r2SCAN gives Ni₂Cu₄SnSb₇ [No. 6] a density of states within about 0.4 eV of the Fermi level of 0.404 states/eV per atom.

r2SCAN gives InSb₃Al₄N₈ [No. 160] a density of states within about 0.4 eV of the Fermi level of 0.233 states/eV per atom.

LDA predicts that V₆CrOsRu₄ [No. 71] has a density of states within about 0.4 eV of the Fermi level of 1.115 states/eV per atom.

r2SCAN predicts that YZrTiNi₉ [No. 160] (-2% biaxial strain in the (0001) plane) has a density of states within about 0.4 eV of the Fermi level of 1.001 states/eV per atom, an energy relative to the unstrained cell of 11.57 meV/atom and a mean in-plane stress, positive in tension of -7.509 GPa.

HSE06 gives Zn2Ge2PAs3 [Amm2] a density of states within about 0.4 eV of the Fermi level of 0.073 states/eV per atom.

r2SCAN predicts that Ti₄Mn₃Fe [No. 139] (-0.8% uniaxial strain along [001]) has a density of states within about 0.4 eV of the Fermi level of 1.072 states/eV per atom, an energy relative to the unstrained cell of 0.904 meV/atom and a uniaxial stress, positive in tension of -2.558 GPa.

AM05 gives La₃Cr₂N₆ [No. 139] (spins ferromagnetic) a density of states within about 0.4 eV of the Fermi level of 0.561 states/eV per atom, a spin polarisation near the Fermi level of 43.73 % and a largest spin moment on one atom of 0.885 μB.

BEEF-vdW predicts that rutile VO₂ (spins parallel) has a density of states within about 0.4 eV of the Fermi level of 0.557 states/eV per atom, a spin polarisation near the Fermi level of 92.66 % and a largest spin moment on one atom of 1.074 μB.

rSCAN gives Al₂BN₂Sb [No. 156] a density of states within about 0.4 eV of the Fermi level of 0.111 states/eV per atom.

optB88-vdW predicts that TiCr₂AlC₂ [No. 194] has a density of states within about 0.4 eV of the Fermi level of 0.693 states/eV per atom, a spin polarisation near the Fermi level of 13.78 % and a largest spin moment on one atom of 0.688 μB.

SG4 gives TlInCuCl2Br2 [I4mm] a density of states within about 0.4 eV of the Fermi level of 0.425 states/eV per atom.

LDA predicts that Cd₄Sn₂SeTe₅ [No. 156] has a density of states within about 0.4 eV of the Fermi level of 0.217 states/eV per atom.

HSE06 predicts that Sn3GeN2 [P63/mmc] has a density of states within about 0.4 eV of the Fermi level of 0.298 states/eV per atom.

r2SCAN predicts that CoPd₄ [No. 87] (spins alternating (110) planes) has a density of states within about 0.4 eV of the Fermi level of 1.433 states/eV per atom and a largest spin moment on one atom of 2.316 μB.

r2SCAN+D3(BJ) gives C₁₂H₁₂I₄CuN₂ [No. 2] (remark: doubtful: a missing or small moment may come from starting with too little spin, or none) a density of states within about 0.4 eV of the Fermi level of 0.108 states/eV per atom.

r2SCAN predicts that LaPdMnGe₂ [No. 119] (spins parallel) has a density of states within about 0.4 eV of the Fermi level of 0.357 states/eV per atom, a spin polarisation near the Fermi level of 7.40 % and a largest spin moment on one atom of 3.909 μB.

MS-B86bl gives AlB₂Sb₃ [No. 186] a density of states within about 0.4 eV of the Fermi level of 0.137 states/eV per atom.

optPBE-vdW gives Sr₈InN₄ [No. 166] a density of states within about 0.4 eV of the Fermi level of 0.443 states/eV per atom.

PBEsol gives Hf₆TiMnPd₄ [No. 107] (+4.5% shear strain between [110] and [001]) (remark: not the ground state) a density of states within about 0.4 eV of the Fermi level of 0.811 states/eV per atom, a spin polarisation near the Fermi level of 7.53 %, a largest spin moment on one atom of 3.001 μB, an energy relative to the unstrained cell of 7.181 meV/atom and a shear stress of 3.058 GPa.

PBEsol gives NiPtCo₆ [No. 129] (on the lattice of NiPtCu6) a density of states within about 0.4 eV of the Fermi level of 1.168 states/eV per atom, a spin polarisation near the Fermi level of -67.55 % and a largest spin moment on one atom of 1.756 μB.

r2SCAN gives Sr₆LiMgIn₄ [No. 12] (-1% uniaxial strain along [100]) a density of states within about 0.4 eV of the Fermi level of 0.669 states/eV per atom.

AM05 predicts that Ti2P [Pnma] (on the lattice of V2P) has a density of states within about 0.4 eV of the Fermi level of 0.689 states/eV per atom.

r2SCAN predicts that Sc6Co3AsP2 [C2] (at 7.5 GPa) has a density of states within about 0.4 eV of the Fermi level of 0.620 states/eV per atom.

SCAN predicts that ordered Hf₀.₂Ti₀.₈S₂ [No. 164] (-3% biaxial strain in the (0001) plane) has a density of states within about 0.4 eV of the Fermi level of 0.156 states/eV per atom.